DFT results

PBE0-D3(BJ)//ωB97X-D3(BJ) run on unimolecular gas-phase decomposition of W(PF3) to W + PF3 (remark: not checked against measurements; includes a large, rough spin-orbit shift; a ground state's spin is unsure) finished: energy required to break the bond at T = 0 K = 1.01 eV
PBE0-D3(BJ)//ωB97X-D3(BJ) run on dissociation of Ru(O)H2 into RuH2 and O in the gas phase (remark: not checked against measurements) finished: energy required to break the bond at T = 0 K = 4.94 eV